[PBEsol+D3(BJ)] CdMgCl4 (space group C2/m), sheet, 1 layer: CBM effective mass = 0.48 m0
[DFT (LDA)] tetragonal gold monobromide (AuBr) (space group P4_2/ncm, #138), atomically thin sheet, 1-layer slab (remark: doubtful): CBM effective mass = 3.41 m0
[DFT (PBEsol)] trigonal ordered Mg1.5Zn0.5Si0.5Ge0.5O4 (space group P3m1, #156): CBM effective mass = 0.36 m0
[GLLB-SC] ordered GaSe0.5S0.5, atomically thin sheet: CBM effective mass = 0.37 m0